Calculated properties

Task: estimate the PBEsol ΔSCF on r2SCAN geometries result for a Mg_C-Mg_C pair in diamond (C) (charge -2, atom: Mg with 6 C at 1.94 to 2.29 Å and 1 Mg at 2.12 Å, part of the defect) (remark: such values missed their lab check, which had only other elements; one k-point can split like atoms by about 0.3 eV; the frozen core may make Mg's shifts 10 to 20% too large).
Answer: Mg 2p BE shift referenced to the magnesium-on-carbon defect with charge -2 1.04 eV

Q: What does r2SCAN+rVV10 on rescaled r2SCAN geometries give for one P atom captured by the Si monovacancy in VSi2 [#180] (5 V and 9 Si around the phosphorus atom) (remark: not checked against measurements)?
A: The binding energy of interstitial phosphorus to the vacancy excluding ZPE (positive for attraction) is 6.48 eV and the energy released when the vacancy captures an interstitial P atom (positive if exothermic, with r²SCAN zero-point correction) is 6.50 eV.